Computed values

When a single absorbed water molecule (intact H₂O or 2 OH) in bulk amorphous In-Zn oxide, In:Zn = 1:3 (void-adjacent site average) is calculated with hybrid DFT (HSE06) (remark: a learned potential made the glass; not checked against measurements, and a related check on crystals missed; the sites that gave a value needn't be typical), the E_2OH − E_molecule is -0.50 eV.

We ran hybrid DFT (HSE06) on an interstitial water molecule (undissociated or as an OH pair) in a-Ga₂O₃ (at a site beside a void where it rests at charge 0 as two hydroxyls, with O bonded to Ga at 1.89 Å, Ga at 2.10 Å, and O bonded to Ga at 1.87 Å, Ga at 1.90 Å) (remark: a learned potential made the glass; not checked against measurements, and a related check on crystals missed; one site in one model; includes a lasting rearrangement of the glass) and found that its E_2OH − E_molecule is -0.66 eV.